DFT results

| compound | space group | system | method | remark | result |
|---|---|---|---|---|---|
| InSi2TaO8 | I-4m2, #119 | - | revTPSS | - | hole mass (harmonic mean over directions) 2.453 m_e |
| Sc2AlGaN4 | P-1, #2 | ordered, space group P-1, 80% unlike pairs | AM05 | - | energy of formation -1.43 eV per atom |
| Mg2Ga2O5 | P2_1/m, #11 | - | RPBE+D3 | doubtful: it includes the strain energy of another functional's geometry | energy of formation -2.12 eV per atom |
| Ge4SeS7 | - | freestanding sheet | DFT-PBE | doubtful | ionization potential 6.08 eV |
| GeC5 | P3m1, #156 | +2.4% (0001) biaxial strain | GFN1-xTB (tight binding) | doubtful | mean electron mass 0.64 electron masses |
| Li2InPTe | P4/mmm, #123 | - | DFT-PBEsol | - | volume 21.2 Å³ per atom |
| SrLuCuS3 | Cmcm | - | AM05 | - | energy of formation -1.73 eV per atom |
| SnPtS4 | P-3m1, #164 | - | DFT-PBEsol | doubtful: it includes the strain energy of another functional's geometry | energy of formation -0.39 eV per atom |
| Pb2MgS2Se | P-3m1, #164 | - | DFT-PBEsol | - | energy of formation -0.79 eV per atom |
| Zr2GeSiO8 | Cmmm, #65 | - | DFT-PBEsol | - | calculated band gap 1.27 eV |
| Si5GeN8 | Pm, #6 | +3% biaxial strain in (001), no Poisson relaxation | GFN1-xTB (tight binding) | - | mean electron mass 0.97 electron masses |
| Mn3Co6Ga2Sn | P-3m1 | on the lattice of Mn3Co6Ga2Ge | DFT-PBEsol | doubtful: the average over energy may be far from the value at the Fermi level itself, and can even change the other way | spin polarisation near the Fermi level 61.18 % |